First-principles data

F/Si(111) with one F atop every surface Si atom, recoil ejection of SiF from the surface, single trajectory, recoil energy 7.628 eV, whole SiF group kicked along the outward surface normal, 3 Si–Si bonds to the surface, group's Si atom 1.61 Å below the topmost atom, 1.15 nm² cell, 0 K; r²SCAN molecular dynamics; out-of-plane translational kinetic energy of the SiF group at time 9.45 fs: 6.71 eV; out-of-plane translational kinetic energy of the SiF group at time 20.08 fs: 4.59 eV; out-of-plane translational kinetic energy of the SiF group at time 33.76 fs: 2.58 eV; out-of-plane translational kinetic energy of the SiF group at time 50.28 fs: 1.92 eV; out-of-plane translational kinetic energy of the SiF group at time 68.81 fs: 1.48 eV; out-of-plane translational kinetic energy of the SiF group at time 91.69 fs: 1.13 eV